Computed values

[r²SCAN-L] cubic mercuric telluride (space group F4̄3m, #216), substitutional antimony on the mercury site (Sb_{Hg}), x_Sb = 25%: reflectance at 589 nm = 34.50 %, refractive index at 589 nm = 2.629, extinction coefficient at 193 nm = 1.752
[DFT-PBEsol] CaMn4Ge6 (space group I-42m): transverse speed of sound in a polycrystal = 2.995 km/s, elastic Debye temperature = 396.4 K
[hybrid DFT (HSE06)] NaYP2S6 (space group P-1), neutral S vacancy (site 3 of 6), 40-atom cell, from the pure elements: defect formation energy = 1.33 eV
[DFT (r2SCAN)] tetragonal yttrium iron silicide YFe₄Si₂ (space group P4₂/mnm, #136), (100) surface plane, 7.0 Å slab (remark: doubtful): work function = 4.58 eV
[DFT-PBEsol] BaAu (space group Pnma), (100) surface, 16.5 Å film: work function = 2.07 eV
[hybrid DFT (HSE06)] tetragonal calcium manganese ruthenium germanide CaMnRuGe₂ (space group I4̄m2, #119), (100) surface plane, 8.0 Å slab: work function = 3.99 eV
[optB88-vdW] orthorhombic intermetallic Sr₂Au₃Zn₄Al (space group C222, #21): density of states within about 0.4 eV of the Fermi level = 0.437 states/eV per atom
[HISS] rhombohedral Ca₂BiSbO₆ (space group R3̄, #148), substitutional sulfur on the oxygen site (S_{O}), x_S = 16.7%: theoretical widest gap near the Fermi level = 3.843 eV, theoretical gap between filled and empty levels = 3.843 eV
[rVV10] monoclinic NaAlP₂Se₆ (space group C2, #5), sheet, layer number N = 1: ionization potential = 6.22 eV
[DFT-PBEsol] half-Heusler TaIrGe: hole mass (harmonic mean over directions) = 0.650 m_e, shear modulus (Hill average) = 81.52 GPa, Young's modulus (Hill average) = 217.2 GPa, elastic constant C11 = 294.7 GPa, elastic constant C12 = 176.6 GPa
[hybrid DFT (HSE06)] tetragonal intermetallic Pt₄Au₅ (space group I4/mmm, #139): density of states within about 0.4 eV of the Fermi level = 0.532 states/eV per atom
[DFT (r2SCAN)] CsY2TlSe4 (space group P-6m2), (11-20) surface, 4.1 Å film: mean distance to the nearest neighbour = 2.912 Å, distance between the film's outermost nuclei = 2.990 Å, shortest distance between two atoms = 2.725 Å
[hybrid DFT (HSE06)] trigonal intermetallic In₂Sn₇ (space group P3̄1m, #162), (101̄0) surface plane, 14.8 Å slab: work function = 4.02 eV
[BEEF-vdW] MgCu2SnS4 (space group I-42m), Ag substituting for Cu, 25% Ag: theoretical gap between filled and empty levels = 0.286 eV
[DFT (r2SCAN)] monoclinic palladium aluminum antimonide Pd₈Al₂Sb (space group C2/m, #12), (110) surface plane, 11.6 Å slab: work function = 4.46 eV
[hybrid DFT (HSE06)] triclinic intermetallic LaPdAuSn₂ (space group P1̄, #2), neutral antisite palladium on the gold sublattice (Pd_{Au}), 30-atom host supercell, chemical potentials taken from the elemental phases (remark: doubtful: it includes the strain energy of another functional's geometry): defect formation energy = -0.67 eV
[DFT (r2SCAN)] chromium(III) oxychloride, substitutional nitrogen on the oxygen site (N_{O}) in a sheet, x_N = 25%: height between the outermost atoms = 5.021 Å, mean distance from the doped site to its 4 nearest neighbours = 1.966 Å, change in area per atom = 0.875 %
[HSE12s] tetragonal BiSeO (space group I4/mmm, #139): theoretical widest gap near the Fermi level = 1.040 eV, theoretical gap between filled and empty levels = 1.040 eV
[rVV10] hexagonal titanium molybdenum tantalum sulfide TiMo₂TaS₈ (space group P6̄m2, #187), substitutional iron on the molybdenum site (Fe_{Mo}), 1-in-6 replacement: density of states within about 0.4 eV of the Fermi level = 0.442 states/eV per atom, spin polarisation near the Fermi level = 17.48 %, largest spin moment on one atom = 1.188 μB
[DFT-PBEsol] hexagonal Hf₄ZnN₂S (space group P6̄m2, #187), neutral sulfur vacancy defect (v_{S}), 32 atoms per supercell: density of states within about 0.4 eV of the Fermi level = 0.340 states/eV per atom
[DFT-PBEsol] BaIn2S2Se2 (space group Cccm), As substituting for S, 1 in 8: substitution energy = 2.29 eV
[DFT (LDA)] orthorhombic BaH₄O₃ (space group Pmc2₁, #26), neutral interstitial oxygen (Oᵢ), 32-atom host supercell, chemical potentials taken from the elemental phases (remark: doubtful: it includes the strain energy of another functional's geometry): defect formation energy = 0.28 eV
[DFT (LDA)] tetragonal intermetallic Hf₄Mn (space group I4/m, #87), substitutional zirconium on the hafnium site (Zr_{Hf}), 1-in-20 replacement: density of states within about 0.4 eV of the Fermi level = 1.074 states/eV per atom
[HSEsol+SOC] tetragonal intermetallic Mg₈Bi (space group I4/mmm, #139), (100) surface plane, 9.7 Å slab: density of states within about 0.2 eV of the Fermi level = 0.393 states/eV per atom